{"compound": "diamond-cubic Ge", "space_group": "Fd-3m", "system": "Sb on Ge's site next to interstitial O, at the measured lattice, charge +1", "method": "r2SCAN", "remark": "such values missed their lab check; one k-point can split like atoms by about 0.3 eV", "initial-state Ge 2p binding-energy shift from the perfect crystal (one atom 3.6 Å from the defect's centre, the higher in value of 2 sorts there) [eV]": 0.26, "initial-state Ge 2p binding-energy shift from the perfect crystal (one atom 3.7 Å from the defect's centre) [eV]": 0.27, "initial-state Ge 2p binding-energy shift from the perfect crystal (one atom 3.8 Å from the defect's centre) [eV]": 0.28, "initial-state Ge 2p binding-energy shift from the perfect crystal (one atom 3.9 Å from the defect's centre) [eV]": 0.00, "initial-state Ge 2p binding-energy shift from the perfect crystal (one atom 4.0 Å from the defect's centre) [eV]": 0.02, "initial-state Ge 2p binding-energy shift from the perfect crystal (one atom 4.2 Å from the defect's centre) [eV]": 0.26}
{"compound": "cassiterite (stannic oxide)", "system": "C_O, total magnetization (μB): 0 for q = +4, 1 for q = +3, metastable minimum for q = +3", "method": "r2SCAN", "remark": "it has rearranged away from the named sites; one charge is never the lowest (negative U); the same atoms are lower as another defect; this method missed its lab check", "transition level above valence band (+4/+3) [eV]": 1.38, "transition level below conduction band (+4/+3) [eV]": 0.40}
{"compound": "ferroelectric orthorhombic hafnium dioxide", "system": "N_O, charge +3, at a 3-fold site of O, C1 symmetry, local vibrational mode: the 2nd highest of 2, an asymmetric O-N-Hf stretch", "method": "RPBE at r2SCAN's lattice", "remark": "its lab check passed, but had no case like this; may lie within the host's longitudinal optical band", "harmonic wavenumber [cm-1]": 794}
{"compound": "amorphous indium-gallium oxide (3:1 In:Ga)", "system": "In atom (bonded to 6 O; 3.79 Å from the defect) at an O vacancy (charge 0; the missing O was bonded to 2 In and 2 Ga; nearest metals Ga at 1.7 Å, In at 2.3 Å, Ga at 2.4 Å, In at 2.5 Å and Ga at 3.5 Å)", "method": "LAK on r2SCAN geometries", "remark": "such values missed their lab check, which had only other elements; a learned potential made the glass; the structure isn't a minimum in HSE06; it may ionize in a larger cell", "quadrupole coupling C_Q of ¹¹⁵In [MHz]": 65}
{"compound": "amorphous In-Zn oxide (In:Zn = 2:1)", "system": "O atom (bonded to 3 In and 1 Zn; 3.93 Å from the defect) at interstitial H (charge +1; as a hydroxyl; nearest metals In at 2.6 Å, In at 2.6 Å, In at 2.6 Å, In at 2.7 Å and Zn at 2.8 Å)", "method": "r2SCAN", "remark": "such values missed their lab check; a learned potential made the glass; includes a lasting rearrangement of the glass", "quadrupole coupling C_Q of ¹⁷O [MHz]": 4.04, "field-gradient asymmetry η": 0.79}
{"compound": "rock-salt lead(II) selenide", "system": "K_i", "method": "DD-RSH-CAM", "remark": "a lower state may be missing; this method missed its lab check", "lowest stable charge [e]": 0.00}
{"compound": "amorphous InGaZnO4 with a low mass density of 5.24 g cm⁻³", "system": "Ga atom (bonded to 4 O; 3.10 Å from the defect) at an O vacancy with one H 2.5 Å away (charge -1; as H on metal; the missing O was bonded to 1 In and 2 Zn; the metals nearest to the vacant site are Zn at 1.2 Å, In at 1.9 Å, Zn at 2.8 Å, Ga at 3.1 Å and Ga at 3.4 Å)", "method": "r2SCAN", "remark": "such values missed their lab check; a learned potential made the glass; metals trap two of the electrons, and in HSE06 such forms are almost never as stable as charge +1; the sign means little, as η is near 1", "quadrupole coupling C_Q of ⁷¹Ga [MHz]": 14.0, "field-gradient asymmetry η": 0.93}
{"compound": "Ru(10-10) + 8.7 I/nm² (adsorbed on the bare surface)", "system": "reaction I(g) → I(surface), surface area of 0.92 nm² per cell", "method": "rev-vdW-DF2//r2SCAN+rVV10", "remark": "r2SCAN+rVV10 missed its lab check; its electronic state is in doubt; r2SCAN+rVV10's magnetism here may be an artefact", "mean reaction energy (from zero up to this coverage) [eV]": -3.05}
{"compound": "zinc-blende CdTe", "space_group": "F-43m", "system": "Cr on Cd's site, net spin 3 μB at charge +1 and 4 μB at charge 0", "method": "r2SCAN", "remark": "such energies were too low in their lab check", "vertical emission energy if radiative (electron capture at charge +1) [eV]": 0.79, "vertical photoionization energy (electron release from charge 0) [eV]": 1.12, "vertical emission energy if radiative (hole capture at charge 0) [eV]": 0.05, "vertical photoionization energy (hole release from charge +1) [eV]": 0.38}
{"compound": "gallium(III) nitride (GaN)", "system": "Mn_Ga–As_N complex, charge +2, spin 1, about C3v symmetry, nucleus: Ga with 4 N at 1.93 to 1.95 Å, 5.82 Å from the atom with the most spin, mean of 6 alike", "method": "HSE06", "quadrupole coupling eQVzz/h of ⁶⁹Ga [MHz]": -6.71, "field-gradient asymmetry η": 0.22, "net spin on the atom (in its Voronoi cell) [electrons]": 0.000}
{"compound": "one lead atom on an unsupported, defect-free monolayer of 1H-MoSe2", "system": "as adsorbed", "method": "r2SCAN+rVV10", "Bader charge of Pb [e]": 0.25, "Hirshfeld moment of Pb [μB]": 1.39, "net spin moment [μB]": 2, "shortest Pb-Se distance [Å]": 2.75}
{"compound": "monoclinic zirconium oxide", "system": "W_Zr, charge -1, spin 3/2, about C1 symmetry, nucleus: O with 2 Zr at 2.04 to 2.13 Å and 1 W at 2.12 Å, 2.12 Å from the atom with the most spin", "method": "HSE06", "principal ¹⁷O hyperfine value (smallest in size) [MHz]": 0.70, "principal ¹⁷O hyperfine value (middle in size) [MHz]": 2.04, "principal ¹⁷O hyperfine value (largest in size) [MHz]": 4.98, "core-polarization part of the isotropic ¹⁷O hyperfine coupling [MHz]": 0.59}
{"compound": "gaseous HSCH2CH2SH", "system": "name: 1,2-ethanedithiol", "method": "G0W0@ωB97X-D3(BJ)//ωB97X-D3(BJ)", "binding energy of occupied level 1 (counted from the highest, with levels of like energy grouped) [eV]": 9.4, "binding energy of occupied level 2 (counted from the highest, with levels of like energy grouped) [eV]": 9.7, "binding energy of occupied level 3 (counted from the highest, with levels of like energy grouped) [eV]": 12.0, "binding energy of occupied level 4 (counted from the highest, with levels of like energy grouped) [eV]": 13.1, "binding energy of occupied level 5 (counted from the highest, with levels of like energy grouped) [eV]": 14.2, "binding energy of occupied level 6 (counted from the highest, with levels of like energy grouped) [eV]": 14.7}
{"compound": "amorphous 3:2:1 indium-gallium-zinc oxide", "system": "O atom (of a hydroxyl; neighbours Ga at 1.85 Å (which has 4 O), Zn at 2.18 Å (5 O); H at 0.972 Å; 0.97 Å from the defect) at interstitial H (charge +1; as a hydroxyl; nearest metals Ga at 2.4 Å, Zn at 2.5 Å, Ga at 3.1 Å, In at 3.2 Å and Zn at 3.7 Å), broadened by 1 eV, energy scale aligned to the experimental peak of ZnO", "method": "r2SCAN with a full core hole", "remark": "not checked against measurements; a learned potential made the glass", "peak cross-section of the O K-edge absorption (the only peak) [Mb]": 1.73}
{"compound": "HfSSe/SnS2 heterobilayer (HfSSe on top, Se-Hf-S from the bottom) with the top layer slid 7/12 of the long cell diagonal from AbC CaB stacking", "system": "lateral sites named A, B, C from below, anions in upper case, cations in lower case, layers strained to a common in-plane lattice, AbC AbC at 1/3", "method": "r2SCAN+rVV10", "remark": "not checked against measurements", "energy relative to AbC AbC stacking [meV per unit cell]": 17.35, "interlayer spacing between the facing atomic planes [Å]": 3.213, "electrostatic potential step (vacuum above minus below) [mV]": 82.4}
{"compound": "β-Si3N4(0001) with 6.0 NH2 and 6.0 NH per nm², then modified (NH2 replaced by Cl: 0.7 per nm²)", "system": "recoil ejection of SiCl from the surface, kick along the outward normal to the group SiCl as a whole, which has 3 Si-N bonds to the surface and whose Si lies 2.30 Å below the highest atom, 1.50 nm² cell at 0 K, one trajectory after a recoil of 37.37 eV", "method": "r2SCAN molecular dynamics", "angle of its flight from the normal (as the Si comes clear) [degrees]": 34, "kinetic energy of its lateral motion (as the Si comes clear) [eV]": 0.69, "kinetic energy of the slab (as the Si comes clear) [eV]": 2.48, "largest displacement in the slab (as the Si comes clear) [Å]": 1.67}